Simulation summary

Crystal	Space group	Functional	Result
AlGa2La	Cmcm, no. 63	r²SCAN	mean Bader basin volume (La) 23.6 Å³; mean Bader basin volume (Ga) 23.1 Å³; mean Bader basin volume (Al) 17.7 Å³
CeAgTeS	R-3m	r²SCAN+rVV10	mean Bader basin volume (Ag) 22.6 Å³; mean Bader basin volume (Ce) 21.2 Å³; mean Bader basin volume (Te) 35.9 Å³; mean Bader basin volume (S) 28.9 Å³
Li4Mn3Fe3Te2O16	Cm	r²SCAN+U	mean Bader basin volume (Li) 3.2 Å³; mean Bader basin volume (Mn) 8.3 Å³; mean Bader basin volume (Fe) 8.4 Å³; mean Bader basin volume (Te) 8.9 Å³; mean Bader basin volume (O) 13.7 Å³
Bi5Ba5Sb2	C2/m, no. 12	r²SCAN+rVV10	mean Bader basin volume (Ba) 31.1 Å³; mean Bader basin volume (Bi) 47.7 Å³; mean Bader basin volume (Sb) 40.0 Å³
Au2Cu2Pt	Cmmm, no. 65	r²SCAN	mean Bader basin volume (Pt) 17.2 Å³; mean Bader basin volume (Cu) 10.4 Å³; mean Bader basin volume (Au) 18.5 Å³
InGdI	P-3m1, no. 164	r²SCAN+rVV10	mean Bader basin volume (Gd) 20.3 Å³; mean Bader basin volume (In) 30.0 Å³; mean Bader basin volume (I) 49.4 Å³
Y5Te2	C2/c, no. 15	r²SCAN+rVV10	mean Bader basin volume (Y) 26.6 Å³; mean Bader basin volume (Te) 41.0 Å³
LaBS3	Pna21, no. 33	r²SCAN	mean Bader basin volume (La) 20.6 Å³; mean Bader basin volume (B) 4.2 Å³; mean Bader basin volume (S) 27.3 Å³
YbLaSe3	Cmcm, no. 63	r²SCAN+rVV10	mean Bader basin volume (La) 21.7 Å³; mean Bader basin volume (Yb) 15.1 Å³; mean Bader basin volume (Se) 32.3 Å³
NaH2SI	Pmma, no. 51	r²SCAN+rVV10	mean Bader basin volume (Na) 10.0 Å³; mean Bader basin volume (H) 6.8 Å³; mean Bader basin volume (S) 34.6 Å³; mean Bader basin volume (I) 56.4 Å³
Pd3CuK2F12	C2/m, no. 12	r²SCAN+U	mean Bader basin volume (K) 21.8 Å³; mean Bader basin volume (Cu) 9.2 Å³; mean Bader basin volume (Pd) 13.4 Å³; mean Bader basin volume (F) 14.9 Å³
MoNa4O2N2	P-1, no. 2	r²SCAN	mean Bader basin volume (Na) 9.2 Å³; mean Bader basin volume (Mo) 12.5 Å³; mean Bader basin volume (O) 20.0 Å³; mean Bader basin volume (N) 22.1 Å³
Cu3Tm2CsSe5	Cmcm, no. 63	r²SCAN	mean Bader basin volume (Cs) 33.1 Å³; mean Bader basin volume (Tm) 14.9 Å³; mean Bader basin volume (Cu) 15.0 Å³; mean Bader basin volume (Se) 29.5 Å³
Pd6AuBi3	C2/m	r²SCAN	mean Bader basin volume (Pd) 17.9 Å³; mean Bader basin volume (Au) 24.5 Å³; mean Bader basin volume (Bi) 22.2 Å³
Sn3AuBa2	Fmmm, no. 69	r²SCAN	mean Bader basin volume (Ba) 30.1 Å³; mean Bader basin volume (Au) 34.0 Å³; mean Bader basin volume (Sn) 36.2 Å³
CrFr2Se2	Ibam, no. 72	r²SCAN+rVV10	mean Bader basin volume (Fr) 44.3 Å³; mean Bader basin volume (Cr) 14.4 Å³; mean Bader basin volume (Se) 40.6 Å³
InCu5Ca12	Immm, no. 71	r²SCAN	mean Bader basin volume (Ca) 19.1 Å³; mean Bader basin volume (Cu) 40.2 Å³; mean Bader basin volume (In) 67.9 Å³
RaCuAmO5B	P4bm, no. 100	r²SCAN+U	mean Bader basin volume (Ra) 24.9 Å³; mean Bader basin volume (Cu) 10.1 Å³; mean Bader basin volume (Am) 16.6 Å³; mean Bader basin volume (B) 1.5 Å³; mean Bader basin volume (O) 12.8 Å³
Al11InMg17	Cm, no. 8	r²SCAN	mean Bader basin volume (Mg) 8.5 Å³; mean Bader basin volume (In) 41.7 Å³; mean Bader basin volume (Al) 35.8 Å³
Ca3Co2O6	C2/c	r²SCAN+U	mean Bader basin volume (Ca) 11.2 Å³; mean Bader basin volume (Co) 8.1 Å³; mean Bader basin volume (O) 12.2 Å³
Rb3NbF8	P63mc	r²SCAN	mean Bader basin volume (Rb) 25.0 Å³; mean Bader basin volume (Nb) 8.5 Å³; mean Bader basin volume (F) 15.4 Å³
L12 AlCu3	-	r²SCAN	mean Bader basin volume (Cu) 13.7 Å³; mean Bader basin volume (Al) 7.2 Å³
AlGa3Ti12	P4/mmm, no. 123	r²SCAN	mean Bader basin volume (Ti) 14.1 Å³; mean Bader basin volume (Ga) 23.0 Å³; mean Bader basin volume (Al) 22.2 Å³
SnZn4Rh5	P4/mmm, no. 123	r²SCAN	mean Bader basin volume (Rh) 16.5 Å³; mean Bader basin volume (Zn) 10.7 Å³; mean Bader basin volume (Sn) 14.0 Å³
CaY2Si2S8	Cc	r²SCAN	mean Bader basin volume (Ca) 14.5 Å³; mean Bader basin volume (Y) 15.1 Å³; mean Bader basin volume (Si) 5.2 Å³; mean Bader basin volume (S) 29.5 Å³
MnTeSe4	P2/m, no. 10	r²SCAN+rVV10	mean Bader basin volume (Mn) 10.8 Å³; mean Bader basin volume (Te) 21.5 Å³; mean Bader basin volume (Se) 27.9 Å³
Nd(OH)2Cl	P21/m	r²SCAN	mean Bader basin volume (Nd) 16.3 Å³; mean Bader basin volume (O) 13.6 Å³; mean Bader basin volume (H) 2.5 Å³; mean Bader basin volume (Cl) 27.7 Å³
EuLi4N2	I41/amd, no. 141	r²SCAN	mean Bader basin volume (Li) 3.6 Å³; mean Bader basin volume (Eu) 22.6 Å³; mean Bader basin volume (N) 27.9 Å³
CrFeSi2	P21	r²SCAN	mean Bader basin volume (Cr) 9.9 Å³; mean Bader basin volume (Fe) 11.4 Å³; mean Bader basin volume (Si) 12.5 Å³
Y6FeTe2	P-62m	r²SCAN+rVV10	mean Bader basin volume (Y) 21.0 Å³; mean Bader basin volume (Fe) 37.0 Å³; mean Bader basin volume (Te) 39.7 Å³
NiCo5Sc2B2	P4/mbm, no. 127	r²SCAN	mean Bader basin volume (Sc) 9.3 Å³; mean Bader basin volume (Co) 12.2 Å³; mean Bader basin volume (Ni) 12.6 Å³; mean Bader basin volume (B) 8.4 Å³
InS	I4/mmm, no. 139	r²SCAN	mean Bader basin volume (In) 19.3 Å³; mean Bader basin volume (S) 25.3 Å³